DFT results

crystal	case	method	remark	isotropic ¹¹⁵In HFCC [MHz]	¹¹⁵In A-tensor principal value (smallest by absolute value) [MHz]	¹¹⁵In hyperfine interaction along the principal axis of second-strongest coupling [MHz]	largest-magnitude principal value of the ¹¹⁵In hyperfine tensor [MHz]
amorphous In-Zn oxide (In:Zn = 1:1)	In atom (neighbours O at 2.05, 2.13 and 2.21 Å; nearest metal Zn at 2.95 Å; 2.86 Å from the defect) with the most spin in its sphere at an O vacancy holding one H (charge 0; as H on metal; the missing O was bonded to 2 In and 1 Zn; nearest metals Zn at 1.9 Å, In at 2.1 Å, In at 2.9 Å, In at 3.2 Å and In at 3.4 Å)	LAK on r²SCAN geometries	not checked against measurements; a learned potential made the glass; it may ionize in a larger cell; the isotropic part lacks core polarization; this form is never the stable one in HSE06	7878	7775	7778	8081
InGaZnO<sub>4</sub> (amorphous)	In atom (neighbours O at 2.09, 2.11, 2.12, 2.25 and 2.28 Å; nearest metal Zn at 3.06 Å; 4.1 Å from the defect) at an O vacancy holding one H (charge 0; as H on metal; the missing O was bonded to 1 In, 1 Ga and 2 Zn; nearest metals Ga at 2.0 Å, Zn at 2.2 Å, In at 2.3 Å, Zn at 2.4 Å and In at 3.5 Å)	DFT (r2SCAN)	not checked against measurements; a learned potential made the glass; it may ionize in a larger cell; this method's Ga and In couplings were 30 to 70% too small in two measured radicals; the isotropic part lacks core polarization; this form is never the stable one in HSE06	219	215	216	226
amorphous oxide of In and Ga in the atomic ratio 3:1	In atom (neighbours O at 2.10, 2.15, 2.16, 2.19, 2.36 and 2.36 Å; nearest metal In at 3.12 Å; 4.72 Å from the defect) at an O vacancy with one H 3.2 Å away (charge 0; as H on metal; the missing O was bonded to 4 In; the metals nearest to the vacant site are In at 1.9 Å, In at 2.0 Å, In at 2.4 Å, In at 3.8 Å and In at 3.8 Å)	HSE06 on r²SCAN geometries	not checked against measurements; a learned potential made the glass; it may ionize in a larger cell; this method's Ga and In couplings were 30 to 70% too small in two measured radicals; the isotropic part lacks core polarization; this form is never the stable one in HSE06	144	141	141	148
amorphous oxide of In and Zn in the atomic ratio 5:1	In atom (neighbours O at 2.01, 2.03, 2.24 and 2.43 Å; nearest metal In at 2.99 Å; 3.12 Å from the defect) with the most spin in its sphere at an O vacancy holding one H (charge 0; as H on metal; the missing O was bonded to 3 In; nearest metals In at 2.1 Å, In at 2.1 Å, In at 2.2 Å, In at 3.1 Å and Zn at 3.5 Å)	DFT (r2SCAN)	not checked against measurements; a learned potential made the glass; the structure isn't a minimum in HSE06; it may ionize in a larger cell; this method's Ga and In couplings were 30 to 70% too small in two measured radicals; the isotropic part lacks core polarization; this form is never the stable one in HSE06	2755	2668	2672	2924